Simulation summary

## N interstitial at the asymmetric 70° (10 6̄ 4̄ 1)/(8 6̄ 2̄ 9̄) grain boundary in hcp Ru, site ranked 2 of 130 from the most stable by a learned potential, 0.99 solute atoms per nm²
r²SCAN results
minimum N-Ru distance: 1.96 angstrom
N solute Bader net charge: -1.04 e
nitrogen solute atomic volume from Voronoi tessellation: 10.3 Å³